1. ordered Hf₀.₂Ti₀.₈N (I4/m, #87), neutral vacancy on the Ti sublattice (V_Ti), 30-atom cell: PBE density of states within about 0.4 eV of the Fermi energy 0.353 states/eV per atom
2. ordered In₀.₅Ga₀.₅Se (P3̄m1, #164): r2SCAN+D3(BJ) calculated largest spacing between adjacent energy levels near the Fermi level 0.935 eV, calculated ε(lowest unoccupied) − ε(highest occupied) 0.935 eV
3. ordered SiTe₁.₅S₀.₅ (C2, #5): PBEsol highest phonon frequency at q = 0 for the cell used in the calculation 470.7 cm-1, ΔE_mix vs. I4̄2d SiS₂ and I4̄2d SiTe₂ 21.60 meV per atom
4. Ga₂AlNAs₂ (Imm2, #44), (100) surface plane, 3.7 Å film: PBEsol surface energy σ 0.63 J/m²
5. CaSc₂Te₂Se₂ (P2/m, #10): PBEsol highest phonon frequency at q = 0 for the cell used in the calculation 277.5 cm-1, harmonic average of the effective mass of holes over crystal directions 0.233 m0
6. NiAs-type SnCu (P63/mmc): PBEsol a 4.123 angstrom, lattice constant c 4.967 angstrom; vs expt.: a = 4.198, c = 5.096 Å (NiAs type, 298 K)
7. full-Heusler FeCo₂Ge, (110) surface plane, 6.0 Å film: PBE (remark: doubtful: it includes the strain energy of another functional's geometry) surface energy σ 1.76 J/m²
8. ordered InTe₀.₅Se₀.₅ (Cm, #8), nanosheet, 2 layers: LDA (remark: doubtful) electron affinity 4.52 eV
9. HfSiO₄ (Cmmm, #65), (010) surface plane, 13.0 Å film: r2SCAN surface energy σ 1.38 J/m²
10. Si3Ge5 (P-43m), neutral Si vacancy, 32-atom cell: PBE mean outward NN displacement Δr around the defect -0.254 angstrom, maximum host-atom displacement Δr_max 0.349 angstrom
11. Sb2Sn2O7 (Fd-3m): BLYP harmonic average of the effective mass of holes over crystal directions 2.723 m0
12. ordered Sn₀.₅Ge₀.₅ (R3̄m, #166), substitutional Sb on the Sn site (Sb_Sn), 1 in 14: BLYP density of states within about 0.4 eV of the Fermi energy 0.205 states/eV per atom
13. Pt₅AgCu₃Al₃ (P2/m, #10), neutral vacancy on the Cu sublattice (V_Cu) (next to 4 Al and 8 Pt), 24-atom cell, from the pure elements: PBEsol defect formation energy 1.20 eV
14. Zr3V (Fm-3m): MACE-MPA-0 (machine-learned potential) average volume per atom 20.8 Å^3/atom
15. PbSnS2 (C2/m), (100) surface, 8.2 Å film: PBEsol electron affinity 3.52 eV
16. Li₃Ag (P6₃/mmc, #194): PET-OMAD-S (machine-learned potential) ΔHf -0.12 eV atom⁻¹
17. cotunnite-type BaH₂, (001) surface plane, 15.5 Å film: HSEsol electron affinity 0.88 eV
18. CoCu (P-6m2), (11-20) surface, 4.9 Å film: PBE E_vac − EF 3.83 eV
19. HSnPO₃ (Cc, #9), nanosheet, 2 layers: HSE06@PBE calculated energy band gap 4.61 eV
20. MoTe₂, substitutional Sb on the Te site (Sb_Te) in a sheet, 12.5% Sb: HSE06 (remark: doubtful: the run may have ended in a false, metastable or unconverged electronic or spin state) calculated largest spacing between adjacent energy levels near the Fermi level 1.266 eV
21. SrPbCl₄, film, in (112̄0) orientation,, about 8 Å thick ({110} on the underlying cubic axes): LDA valence band maximum below the vacuum level 6.31 eV
22. GeSb₂Te₄ (R3m, #160), nanosheet, 2 layers: LDA (remark: doubtful) E_vac − EF 4.48 eV
23. HgSb2O6 (P-31m), P substituting for Sb, 1 in 6: PBE (remark: doubtful) ΔE_sub -1.23 eV
24. ordered Mg₀.₅Zn₀.₅Cl₂ (C2/m, #12), nanosheet, 2 layers: r2SCAN+D3(BJ) valence band maximum below the vacuum level 8.28 eV
25. trirutile Fe₂TeO₆, neutral F interstitial (Fᵢ), 36-atom cell, from the pure elements: PBE (remark: not the ground state) defect formation energy 0.88 eV
26. rucklidgeite (PbBi₂Te₄), nanosheet, 1 layer: PBE valence band maximum below the vacuum level 5.45 eV
27. rhombohedral In₂O₃, (0001) surface plane, 4.8 Å film: r2SCAN valence band maximum below the vacuum level 5.67 eV; vs expt.: In2O3 (Ia-3): ionisation energy 8.15 eV
28. PdPt₃As₈ (R3̄, #148): r2SCAN density of states within about 0.4 eV of the Fermi energy 0.087 states/eV per atom, ΔE_mix vs. Pa3̄ PtAs₂ and Pa3̄ PdAs₂ 0.750 meV per atom
29. ordered Cd₀.₅Zn₀.₅Te (P3m1, #156), (112̄0) surface plane, 8.8 Å film: r2SCAN+D3(BJ) (remark: doubtful: it includes the strain energy of another functional's geometry) surface energy σ 0.33 J/m²
30. CaF2-type NiSi₂, (111) surface plane, 12.4 Å film: PET-OMat-S (machine-learned potential) surface energy σ 1.11 J/m²
31. Na₃Ag₂Cl₅ (Immm, #71): PBEsol incompressibility 36 GPa
32. ZnPS₃ (C2/m, #12), nanosheet, 2 layers: PBE+D3(BJ) valence band maximum below the vacuum level 6.01 eV